{"compound": "ordered Hf0.25Zr0.5Ti0.25O2", "space_group": "P2, #3", "system": "P2 ordering, 25% unlike pairs", "method": "PBEsol", "energy relative to the C222 ordering with 100% unlike pairs [meV atom⁻¹]": 0.398}